Crystal  Symmetry  System  Method  Result
HfSiO<sub>4</sub>  F-43m  -  GW (G0W0@PBE)  calculated lowest direct band-gap energy E<sub>dir</sub> 6.928 eV
In2GaAlO6  P-6m2  at 4 GPa  GW (G0W0@PBEsol)  calculated lowest direct band-gap energy E<sub>dir</sub> 4.309 eV
WN<sub>2</sub>  Fd-3m  +3% [001] uniaxial strain  HSE06@PBE  calculated lowest direct band-gap energy E<sub>dir</sub> 1.511 eV
ScGaAlN<sub>3</sub>  Imm2  -  revPBE  mean atomic volume 10.1 Å^3/atom